| crystal | symmetry | system | method | remark | result |
|---|---|---|---|---|---|
| amorphous SiO2 with 4.1 OH/nm² | - | band of the O-H stretch of weakly hydrogen-bonded OH bonded to Si (one mode per cell) at the reacting site after the step O-H* + SiH2I2 → O-SiH2I* + HI, 1.5 nm² supercell | r2SCAN+rVV10 | such values missed their lab check in r2SCAN+rVV10; one small patch, and a learned potential made the glass; the product may have lower forms | ω_harm 3634 cm^-1; harmonic frequency with H replaced by D 2648 cm^-1 |
| c-silicon | - | substitutional Au adjacent to substitutional N (Au_{Si}–N_{Si}), charge 0, C3v symmetry, local vibrational mode: the only one, 2-fold degenerate | HSE06 at r2SCAN's lattice | the ground state's spin is unsure; another spin is lower in r2SCAN | ω_harm (64-site cell, 1 k-point) 653 cm^-1 |
| β-Si3N4 | P63/m | P on Si's site, charge -1, Cs symmetry, local vibrational mode: the only one found about its light atoms, mostly of atoms other than the defect's P, in a phonon gap | HSE06 at r2SCAN's lattice | its lab check passed, but had no case like this; further local modes may be missing; may lie within the host's longitudinal optical band | harmonic vibrational wavenumber 784 cm^-1 |